Simulation summary

C jump along Ge–O–Si(IV) (substitutional Ge at one Si(IV) site) in amorphous SiO₂ model A (across 31: Si–O–Si = 142°) by r2SCAN (CP2K, relaxed, arrangements: 5, cutoff ry: 1200, force limit: 0.025) => formation energy relative to the atom in crystalline Si 3.57 eV
oxygen on a monolayer of Tc on Pt(111) at -3% strain by the mean of r2SCAN and BEEF-vdW => O adsorption energy at 1/4 ML -3.55 eV, upright O vibration at 1/4 ML 491 cm⁻¹, energy of swapping the top two layers under oxygen 0.70 eV/atom
sample 3 of the Si₀.₅Ge₀.₅/amorphous Ti₀.₆₂(Si,Ge)0.38 junction with Si replaced by Sb at site 1 of plane 1 (neighbour shell of 3 Ti, 2 Ge and 1 Si) by HSE06+SOC => segregation energy from the bulk -1.48 eV, shift of the electron barrier -0.04 eV
Co Σ9(221) GB (2× supercell) with interstitial P at site 1 and substitutional F at the small-volume site by r2SCAN (our DFT code) => specific resistance 0.985 fΩ m²
oxygen on a monolayer of Pd on Ir on Rh(111) at +1% strain by the mean of r2SCAN and BEEF-vdW => O adsorption energy at 1/4 ML -1.06 eV, O adsorption energy from 1/4 to 1/2 ML -0.35 eV, energy of swapping the top two layers under oxygen 0.070 eV/atom
sample 23 of the Si₀.₅Ge₀.₅/amorphous Ti₀.₅₀(Si,Ge)0.50 junction with P in place of Si at site 1 of plane 3 (coordination shell: 4 Si) by HSE06+SOC => segregation energy from the bulk -0.78 eV, shift of the electron barrier -0.720 eV
Ga impurity occupying Si site 1 in the amorphous Ti₀.₅₀Si₀.₅₀ contact film on Si (sample 6, neighbouring atoms: 2 Ti and 4 Si) by HSE06+SOC => segregation energy from the bulk -1.17 eV, shift of the electron barrier 0.110 eV
In for Ge in plane 3 (site 4, with 1 Ti, 1 Ge and 3 Si as neighbours) at a contact of amorphous Ti0.33(Si,Ge)0.67 on Si0.5Ge0.5, sample 4 by r2SCAN (VASP, relaxed, cutoff ev: 450, datasets: semicore, force limit: 0.015, spin orbit: False) => segregation energy from the bulk -0.63 eV, shift of the electron barrier 0.447 eV, volume added by the dopant 5.20 Å³
a Σ5(310) grain boundary in Mo with S in hole 3, in a 2-fold cell by LDA (CP2K, on a learned potential's structure, grid ry: 600, mesh ang: 28, transmission mesh ang: 130) => specific resistance 0.875 fΩ m²
germanium diffusion step along Si¹⁺-Si²⁺-O at the model C interface between (110) silicon and SiO₂ (entry 38, with a 2.36 Å Si-Si bond and a 139° Si-O-Si bond angle) by HSE06 (CP2K, on a learned potential's structure) => migration barrier 0 eV
P-doped a-Ni₀.₅₀Si₀.₅₀/Si contact (sample 3, dopant on Si site 1 in plane 2, with 4 Si neighbors) by r2SCAN (our DFT code, on VASP's structure, k points: 4) => segregation energy from the bulk -1.00 eV, shift of the electron barrier -0.559 eV
O2 on Ti(0001), with oxygen at 3/8 ML, away from the pair by the mean of r2SCAN and BEEF-vdW => O2 dissociation barrier 0.00 eV, O2 dissociative adsorption energy -11.15 eV, work function before O2 arrives 4.47 eV
the insertion of SiCl2 into H3Si-NH2 by MP2 (Psi4, basis: jun-cc-pV(Q+d)Z) => insertion barrier -1.76 kJ/mol
oxygen on a monolayer of Pd on Pt(111), after 100 L of O2 at 300 K by kinetic Monte Carlo on the mean of r2SCAN and BEEF-vdW (remark: a saddle wasn't confirmed) => oxygen coverage 0.06 ML
Se_Si at the a-Ti₀.₅₀(Si,Ge)0.50/Si₀.₅Ge₀.₅ contact (wide sample 5, layer 5, site 4, nearest neighbors: 4 Si) by r2SCAN meta-GGA => volume added by the dopant 6.29 Å³, energy left once the dopant is taken out 0.00034 eV, volume change left once the dopant is taken out, in size 0.044 Å³
gas-phase H₂(H₃C)Si–OH by CCSD(T) at the basis limit => Si-O bond energy 5.485 eV, reaction energy with an F atom -1.227 eV, reaction energy with a CF radical -2.253 eV
substitutional aluminum dopant at the a-Ti₀.₅₀(Si,Ge)0.50-on-Si₀.₅Ge₀.₅ contact (wide sample 7, atomic layer 2, Si site 1, neighbouring atoms: 2 Ge and 2 Si) by r2SCAN meta-GGA => volume added by the dopant 0.258 Å³, energy left once the dopant is taken out 0.0014 eV, volume change left once the dopant is taken out, in size 0.28 Å³
oxygen adsorbed on Co(0001) after dosing 30 L O₂ at 400 K by kinetic Monte Carlo on r2SCAN (VASP) => oxygen coverage 0.34 ML
O/V(110) at -3% strain by RPA (VASP) => O adsorption energy at 1/4 ML -5.00 eV, O adsorption energy from 1/4 to 1/2 ML -4.14 eV
Σ9(221) interface in a bicrystal of copper by r2SCAN (VASP, on a learned potential's structure, cutoff ev: 450, mesh ang: 45) => boundary energy 0.867 J/m²
Ga hopping along Si²⁺-CH2(for O)-Si²⁺ at a thick Si(001)/SiO2 interface, model F (across 12: Si-O-Si 141°) at -0.1% strain with charge +1 by r2SCAN (VASP, on a learned potential's structure, mesh: 2) => formation energy relative to the atom in crystalline Si and a host with the same charge 2.75 eV
Sb-doped a-Mo₀.₃₃Si₀.₆₇/Si contact (sample 4, dopant on Si site 1 in plane 3, with 4 Si neighbors) by r2SCAN meta-GGA => volume added by the dopant 6.27 Å³, energy left once the dopant is taken out 0.022 eV, volume change left once the dopant is taken out, in size 2.5 Å³
phosphorus dopant replacing silicon at site 7 of atomic plane 4 (coordinated by 4 Si) at the interface between silicon and amorphous Ti₀.₅₀Si₀.₅₀, wide sample 5 by r2SCAN (VASP, unrelaxed, k points: 3) => segregation energy from the bulk -0.39 eV, shift of the electron barrier -0.489 eV
Ru (101̄3) GB decorated with C on the dilated substitutional site by r2SCAN (VASP, on a learned potential's structure, cutoff ev: 450, mesh ang: 32, semicore: True) => segregation energy per defect 1.14 eV, boundary energy 1.63 J/m²